r2SCAN + T-matrix and Boltzmann transport predicts that the Al_{Ga} defect in zincblende GaAs (neutral charge state, defect density 1×10²⁰ cm⁻³) (remark: this method missed its lab check) has an average phonon-defect relaxation rate 1/τ at 0.5 THz, mass mismatch only of 0.0041 ns⁻¹, an average phonon-defect relaxation rate 1/τ at 1 THz, mass mismatch only of 0.073 ns⁻¹, an average phonon-defect relaxation rate 1/τ at 1.5 THz, mass mismatch only of 0.48 ns⁻¹, an average phonon-defect relaxation rate 1/τ at 2 THz, mass mismatch only of 3.0 ns⁻¹, an average phonon-defect relaxation rate 1/τ at 3 THz, mass mismatch only of 21 ns⁻¹ and an average phonon-defect relaxation rate 1/τ at 4 THz, mass mismatch only of 4.4 ns⁻¹.
HSE06 (partly with r2SCAN force constants) + T-matrix and Boltzmann transport predicts that the Au_{Ga} defect in β-Ga₂O₃ (octahedral Ga site, +2 charge state, free-carrier scattering neglected, defect concentration 1×10²⁰ cm⁻³) (remark: the same calculation in r2SCAN missed its lab check on dopants that give free carriers; the longest shear waves are probably too slow) has an average phonon-defect relaxation rate 1/τ at 1 THz, mass mismatch only of 0.32 ns⁻¹.
PBEsol (partly with r2SCAN force constants) + T-matrix and Boltzmann transport predicts that the Pd_{C} defect in cubic diamond (C) (q = +2, defect density 1×10²⁰ cm⁻³, without phonon-carrier scattering) (remark: the same calculation in r2SCAN missed its lab check on dopants that give free carriers; from a small supercell, whose images affect the defect strongly) has an average phonon-defect relaxation rate 1/τ at 4 THz, mass mismatch only of 4.8 ns⁻¹, an average phonon-defect relaxation rate 1/τ at 6 THz, mass mismatch only of 74 ns⁻¹, an average phonon-defect relaxation rate 1/τ at 8 THz, mass mismatch only of 850 ns⁻¹, an average phonon-defect relaxation rate 1/τ at 12 THz, mass mismatch only of 110 ns⁻¹, an average phonon-defect relaxation rate 1/τ at 16 THz, mass mismatch only of 61 ns⁻¹ and an average phonon-defect relaxation rate 1/τ at 24 THz, mass mismatch only of 80 ns⁻¹.
r2SCAN + T-matrix and Boltzmann transport predicts that La on C's site in 3C-SiC (space group F-43m) (charge +3, La relaxed off the site, no free-carrier scattering, 1e20 defects/cm³) (remark: this method missed its lab check on dopants that give free carriers) has an average phonon-defect relaxation rate 1/τ at 2 THz, mass mismatch only of 1.9 ns⁻¹, an average phonon-defect relaxation rate 1/τ at 3 THz, mass mismatch only of 17 ns⁻¹, an average phonon-defect relaxation rate 1/τ at 4 THz, mass mismatch only of 180 ns⁻¹, an average phonon-defect relaxation rate 1/τ at 6 THz, mass mismatch only of 230 ns⁻¹, an average phonon-defect relaxation rate 1/τ at 8 THz, mass mismatch only of 75 ns⁻¹ and an average phonon-defect relaxation rate 1/τ at 12 THz, mass mismatch only of 76 ns⁻¹.